Computed values

crystal & system & functional & remark & result \\
\hline
hydroxylated w-ZnO(10$\bar{1}$0), 3.0 OH_t + 3.0 OH_b + 3.0 H$_{2}$O per nm² & N atom (in C6H18N3Zr; bonded to 2 C and Zr; one of 3 alike) of the adsorbed product of the step O-H* + Zr(NMe2)4 → O-Zr(NMe2)3* + HNMe2, coverage 0.75 per nm² & r2SCAN+rVV10 & the product may have lower forms & distance from N to its nearest bonded C neighbour 1.44 Å; distance from N to its farthest bonded C neighbor 1.45 Å; N-Zr bond distance 2.08 Å; height h above the top non-H atom of the adsorbate-free slab 2.7 Å \\
hydroxylated α-Al$_{2}$O$_{3}$(0001) surface with 15.3 bridging OH groups per nm² & N atom (in C4H13AlN; bonded to 3 C and Al) of the adsorbed product of the step O-H* + AlH3(NEtMe2) → O-AlH2(NEtMe2)* + H2, coverage 0.73 per nm² & r2SCAN+rVV10 & the product may have lower forms & distance from N to its nearest bonded C neighbour 1.47 Å; distance from N to its farthest bonded C neighbor 1.49 Å; N-Al bond distance 2.18 Å; height h above the top non-H atom of the adsorbate-free slab 3.1 Å \\
In$_{2}$O$_{3}$(111) (bixbyite, hydroxylated, bridging OH: 3.4 nm⁻²) & N atom (in C8H24N4Ta; bonded to 2 C and Ta; accepting an H bond from O; one of 2 alike) of the adsorbed product of the step O-H* + Ta(NMe2)5 → O-Ta(NMe2)4* + HNMe2, coverage 0.56 per nm² & r2SCAN+rVV10 & the product may have lower forms & distance from N to its nearest bonded C neighbour 1.45 Å; distance from N to its farthest bonded C neighbor 1.46 Å; N-Ta bond distance 2.08 Å; length of the hydrogen bond accepted from oxygen, measured between H and the acceptor 2.07 Å; height h above the top non-H atom of the adsorbate-free slab 2.4 Å \\
hydroxylated monoclinic HfO2(-111), with 2.3 terminal OH and 2.3 bridging OH per nm² & N atom (in C8H24N4Ta; bonded to 2 C and Ta, and to Hf of the surface) of the adsorbed product of the step O-H* + Ta(NMe2)5 → O-Ta(NMe2)4* + HNMe2, coverage 0.76 per nm² & r2SCAN+rVV10 & the product may have lower forms & distance from N to its nearest bonded C neighbour 1.46 Å; distance from N to its farthest bonded C neighbor 1.47 Å; N-Ta bond distance 2.29 Å; N–Hf bond length to the surface 2.36 Å; height h above the top non-H atom of the adsorbate-free slab 0.8 Å \\
hydrogen-free diamond(100) (2×1) symmetric-dimer surface & N atom (in C8H23HfN4; bonded to 2 C and Hf, and to C of the surface) of reacted Hf(NMe2)4 (split into C8H23HfN4 (on C) and H (on C)), coverage 0.99 per nm² & r2SCAN+rVV10 & other products may be lower & distance from N to its nearest bonded C neighbour 1.46 Å; distance from N to its farthest bonded C neighbor 1.52 Å; N-Hf bond distance 2.58 Å; N–C bond length to the surface 1.51 Å; height h above the top non-H atom of the adsorbate-free slab 1.5 Å \\